First-principles data

Ba2MgHfSe5 (Cmc21) / r²SCAN+rVV10 shifted to the HSE06 gap / n$_∞$: 2.50 / electronic part of the relative permittivity (ε$_{el}$): 6.27 / 589 nm refractive index: 2.77 / Δn(λ → ∞): 0.157 / 589 nm birefringence: 0.334 / lowest photon energy with direct absorption coefficient α$_{dir}$ ≥ 1 μm⁻¹: 2.04 eV
HfTaCo (Ima2) / r2SCAN / hafnium 5d density of states at the Fermi energy per eV per hafnium atom: 0.79 / tantalum 5d density of states at the Fermi energy per eV per tantalum atom: 0.91 / cobalt 3d density of states at the Fermi energy per eV per cobalt atom: 0.69
K$_3$Np$_2$TiS$_6$ (C2/m, No. 12) / HSE06 / theoretical E$_g$: 1.1 eV
SrMn$_3$As$_3$ (P6$_3$/m, No. 176) / r2SCAN / theoretical E$_g$: 0.0 eV
C36 TaZn2 (P63/mmc) / r2SCAN / L* (CIELAB colour): 76 / CIELAB a*: 1 / CIELAB yellow-blue coordinate b*: 5 / chroma C*: 5
Ca$_2$Ni$_3$AgAs$_4$ (P$\bar{4}$m2, No. 115) / r2SCAN / Drude plasma energy ħΩ_p: 3.77 eV / root-mean-square Fermi velocity: 5.36 ×10⁵ m/s / ρλ: 19.3 ×10⁻¹⁶ Ω m² / minimum unscreened plasma frequency: 2.81 eV / maximum plasma energy ħω_p: 4.17 eV / ρλ product along the best axis: 15.6 ×10⁻¹⁶ Ω m²
Pd$_5$ZnAl$_4$ (P4/mmm, No. 123) / r2SCAN / palladium 4d density of states at the Fermi energy per eV per palladium atom: 0.20 / zinc 3d density of states at the Fermi energy per eV per zinc atom: 0.007 / aluminum 3p density of states at the Fermi energy per eV per aluminum atom: 0.30
SnFeCo₂O₆ (R3, No. 146) / r²SCAN+U / E$_{hull}$: 84 meV per atom / ρ: 6.25 g/cm³ / formation energy with SOC: -1.522 eV atom⁻¹